{"formula": "bare monoclinic HfO2(001)", "case": "O atom (bonded to H and O, and to Hf of the surface) of intact adsorbed H2O2, coverage 0.95 per nm²", "xc": "PBEsol ΔSCF on r²SCAN+rVV10 geometries", "remark": "its lab check passed, but had no case like this; the surface is metastable, as it has a lower form; at best metastable, as a reacted form is lower; a bond of the surface opens; less sure, as electrons probably drifted into a level that the hole pulls down", "O 1s binding energy (referenced to the vacuum level of the adsorbate-free surface, calibrated to one measured line) [eV]": 541.13, "XPS chemical shift of O 1s from the substrate component [eV]": 4.95}
{"formula": "amorphous SiO2 with 4.1 OH per nm²", "case": "surface O atom (bonded to Si, and to Sb of the adsorbate; 0.3 Å below the adsorbate-free surface's top heavy atom; one of 2 alike) beside the adsorbed product of the step O-H* + O-Sb(OEt)2* → (O)2Sb(OEt)* + EtOH (earlier: Sb(OEt)3 binds at O-H and loses OEt as EtOH), coverage 0.69 per nm²", "xc": "r²SCAN ΔSCF on r²SCAN+rVV10 geometries", "remark": "its lab check passed, but had no case like this; one small patch, and a learned potential made the glass; the surface is metastable, as it has a lower form; the product may have lower forms; less sure, as electrons probably drifted into a level that the hole pulls down", "O 1s binding energy (referenced to the vacuum level of the adsorbate-free surface, calibrated to one measured line) [eV]": 537.14, "XPS chemical shift of O 1s from the substrate component [eV]": -1.07, "final-state (screening) contribution to the O 1s binding energy shift from the substrate line [eV]": -0.50}
{"formula": "chlorinated α-Al2O3(0001), with 5.1 terminal Cl and 5.1 bridging OH per nm²", "case": "O atom (in C4H10AlO; bonded to C and Al, and to Al of the surface) of the adsorbed product of the step O-H* + AlMe2(OiPr) → O-AlMe(OiPr)* + CH4, coverage 0.73 per nm²", "xc": "HSE06 ΔSCF on r²SCAN+rVV10 geometries", "remark": "its lab check passed, but had no case like this; the product may have lower forms", "O 1s binding energy (referenced to the vacuum level of the adsorbate-free surface, calibrated to one measured line) [eV]": 538.66, "XPS chemical shift of O 1s from the substrate component [eV]": 0.58}
{"formula": "hydroxylated m-ZrO2(001) at a bridging OH coverage of 7.5 nm⁻²", "case": "O atom (in Cl2HHfO; bonded to H and Hf, and to Zr of the surface) of the adsorbed product of the step O-HfCl3* + H2O → O-HfCl2(OH)* + HCl (earlier: HfCl4 binds at O-H and loses Cl as HCl), at a coverage of 0.93/nm²", "xc": "HSE06 ΔSCF on r²SCAN+rVV10 geometries", "remark": "its lab check passed, but had no case like this; the product may have lower forms", "O 1s binding energy (referenced to the vacuum level of the adsorbate-free surface, calibrated to one measured line) [eV]": 537.05, "XPS chemical shift of O 1s from the substrate component [eV]": 2.00}